DFT results

LaMg4Sn2 (P4_2/mnm), (221) surface by RPBE => carbon adsorption energy calculated with the RPBE functional 2.50 eV
arsenopyrite-type RhSb2, (100) surface, slab: large by RPBE => carbon adsorption energy calculated with the RPBE functional 4.16 eV, oxygen adsorption energy calculated with the RPBE functional 1.14 eV, RPBE adsorption energy of C relative to that of O 3.02 eV
Hf2Pd (I4/mmm), (001) surface by RPBE => carbon adsorption energy calculated with the RPBE functional 0.937 eV, CH3 adsorption energy (RPBE) 0.48 eV, ΔE(*C) − ΔE(*CH3) (GGA-RPBE) 0.46 eV
LaScCu4 (P6/mmm) by RPBE => carbon adsorption energy calculated with the RPBE functional 1.95 eV
D019 Fe3Ga, (0001) surface, slab: large by RPBE => carbon adsorption energy calculated with the RPBE functional 2.09 eV, oxygen adsorption energy calculated with the RPBE functional -0.28 eV, RPBE adsorption energy of C relative to that of O 2.364 eV
Cu2SiSeS2 (Imm2), (100) surface by RPBE => carbon adsorption energy calculated with the RPBE functional 4.00 eV
Ag2InGaTe2Se2 (C2), (001) surface by RPBE (remark: relaxed again to a volume 10% larger than its try's) => carbon adsorption energy calculated with the RPBE functional 4.29 eV
Ba2Mg12Zn7 (P-6), (12-31) surface by RPBE => carbon adsorption energy calculated with the RPBE functional 2.59 eV